Simulation summary

GFN1-xTB (tight binding) run on Ag21Al2Sn (Immm, No. 71) (remark: doubtful: it includes the strain energy of another functional's geometry) finished: formation energy referenced to the Fm-3m phases of Ag7Al and Ag7Sn = -20.71 meV atom⁻¹